Simulation summary

CoAl4 (I4/mmm) (+1.12% shear strain between [110] and [001]) was studied in PBEsol, where its DOS near E_F (about ±0.2 eV) equals 0.432 states/eV per atom, its Drude plasma energy ħω_p averaged over directions equals 6.597 eV, its direction-averaged ρλ equals 9.215 10⁻¹⁶ Ω m², its strain energy equals 0.301 meV/atom and its shear stress τ equals 0.592 GPa.
Within PBEsol, Ta4Au (Fmmm) is found to have a DOS near E_F (about ±0.2 eV) of 0.953 states/eV per atom, a shear modulus (VRH average) of 52.25 GPa, a modulus of elasticity (Hill average) of 144.6 GPa, a Poisson's ratio from the Hill-averaged bulk and shear moduli of 0.384, a longitudinal sound speed in the polycrystalline material of 3.978 km/s and a S-wave velocity of the polycrystalline material of 1.726 km/s.
Within r2SCAN, AgLaYAl (F-43m) is found to have a DOS near E_F (about ±0.2 eV) of 0.839 states/eV per atom, an average electron speed at the Fermi level of 2.335 10⁵ m/s, a Drude plasma energy ħω_p averaged over directions of 2.049 eV and a direction-averaged ρλ of 24.72 10⁻¹⁶ Ω m².
Within rev-vdW-DF2, TaZrSi4 (Cm) is found to have a DOS near E_F (about ±0.2 eV) of 0.470 states/eV per atom.
Within r2SCAN, Ru2O2IBr3 (P1) is found to have a DOS near E_F (about ±0.2 eV) of 0.331 states/eV per atom.
AgMg2Ga (R3m) was studied in PBEsol (remark: doubtful), where its DOS near E_F (about ±0.2 eV) equals 0.333 states/eV per atom.
Within PBEsol, Cd4Co (I4/m) is found to have a DOS near E_F (about ±0.2 eV) of 0.484 states/eV per atom, a shear modulus (VRH average) of 20.99 GPa, a modulus of elasticity (Hill average) of 57.25 GPa, an elastic constant C11 of 76.15 GPa, an elastic constant C12 of 56.16 GPa and an elastic constant C13 of 66.14 GPa.
Within MVS, ZrTiSe4 (P2/m) (-1.5% biaxial strain in the (100) plane) is found to have a DOS near E_F (about ±0.2 eV) of 0.079 states/eV per atom.
Within MVS, SnPtS2Te2 (P3m1) is found to have a DOS near E_F (about ±0.2 eV) of 0.212 states/eV per atom.
Within HSE06, Sc2InSb (R-3m) is found to have a DOS near E_F (about ±0.2 eV) of 0.347 states/eV per atom, an average electron speed at the Fermi level of 6.336 10⁵ m/s, a shear modulus (VRH average) of 28.95 GPa, a modulus of elasticity (Hill average) of 74.95 GPa, an elastic constant C11 of 92.25 GPa and an elastic constant C12 of 36.48 GPa.
Within HISS, BaSrCu2Si2 (P-3m1) is found to have a DOS near E_F (about ±0.2 eV) of 0.467 states/eV per atom.
Zr6WPt (I4/mmm) (on the lattice of Nb6WPt) was studied in LDA, where its DOS near E_F (about ±0.2 eV) equals 1.089 states/eV per atom.